First-principles data

HSE06 run on regular Hf-O bond near the interface of HfO2/nitrided SiO2 on Si(001), 1.1 Å into the amorphous SiO2 from interface 2, the first interface of SiO2 with HfO2, total charge 0, reaction: Hf-O + HF → Hf-F + H-O (remark: one path at one site in one model; may include a change elsewhere in the stack; not checked against measurements) finished: E_IS relative to neutral site + HF(g) = -0.17 eV, final-state energy on the reaction path, measured from the unreacted neutral site and isolated HF = 1.60 eV